DFT results

hexagonal Zr4CN3 (P63/mmc, no. 194) by r²SCAN -> net magnetic moment 0.00 μB per atom
tetragonal SrOs2Be2 (I4/mmm, no. 139) by r²SCAN -> net magnetic moment 0.00 μB per atom
Na2InAlSn4 (P21) by r2SCAN+rVV10 -> net magnetic moment 0.00 μB per atom
trigonal Be12Sn2O15 (P3m1, no. 156) by r²SCAN -> net magnetic moment 0.00 μB per atom
Hg3S2O7 (C2/c) by rev-vdW-DF2 -> net magnetic moment 0.00 μB per atom
orthorhombic calcium zirconium sulfide (Pnma, no. 62) by HSE06+D3 -> net magnetic moment 0.00 μB per atom
trigonal Bi3ZnGe3As5O24 (P3, no. 143) by HSE06 -> net magnetic moment 0.00 μB per atom
Ba2FeO4 (I4/mmm) by r²SCAN (remark: the magnetic order is undecided) -> net magnetic moment 0.56 μB per atom
tetragonal Tl2AgBrCl2 (I4/mmm, no. 139) by r²SCAN -> net magnetic moment 0.00 μB per atom
monoclinic Cu(CO)(N2)(BF4) (Cm, no. 8) by r2SCAN+U+rVV10 -> net magnetic moment 0.00 μB per atom
Cu2GaO4 (R-3m) by r²SCAN -> net magnetic moment 0.00 μB per atom
Rb3C6F2 (R-3m) by r²SCAN -> net magnetic moment 0.00 μB per atom
Hf3AlN (Cmcm) by r²SCAN -> net magnetic moment 0.00 μB per atom
monoclinic ScAsS (P21/m, no. 11) by r²SCAN -> net magnetic moment 0.00 μB per atom
γ-copper pyrovanadate by r2SCAN+U -> net magnetic moment 0.00 μB per atom
orthorhombic BaCaNb2O6 (Pmn21, no. 31) by r²SCAN -> net magnetic moment 0.00 μB per atom